First-principles data

ordered GaP₀.₅Sb₀.₅ (P-4m2, No. 115), +1% (001) biaxial strain | PBEsol | out-of-plane strain ε_⊥ for the (001) orientation -0.878 %
Ga₃Ni₁₂Hf (P4/mmm, No. 123), -1% (001) biaxial strain | LDA | out-of-plane strain ε_⊥ for the (001) orientation 1.375 %